Simulation summary

[mBEEF] CdIn4P4Se in R3m, (11-20) surface plane, slab thickness = 8.4 Å: conduction band minimum below the vacuum level = 4.10 eV
[HISS] H2P2ZrO6, F_O in a sheet, substituted fraction x = 1/18 (remark: doubtful): conduction band minimum below the vacuum level = 0.99 eV
[hybrid DFT (HSE06)] La2CoAlO6 in R-3, (11-20) surface, 5.4 Å film: conduction band minimum below the vacuum level = 3.89 eV
[vdW-DF-cx] NbO2 in P21/c, (001) surface plane, slab thickness = 5.1 Å: conduction band minimum below the vacuum level = 4.19 eV
[HISS] InGaTe2, Zn_In in a sheet, substituted fraction x = 1/9 (remark: doubtful): conduction band minimum below the vacuum level = 5.52 eV
[SCAN+rVV10] Ca2AsH in P4/nmm, (100) surface plane, slab thickness = 4.4 Å: conduction band minimum below the vacuum level = 1.53 eV
[DFT (r2SCAN)] KNCO in R3m, (11-20) surface plane, slab thickness = 8.3 Å: conduction band minimum below the vacuum level = 0.97 eV
[DFT-PBEsol] In5PAs4 in Imm2, (100) surface, 8.5 Å film: conduction band minimum below the vacuum level = 4.05 eV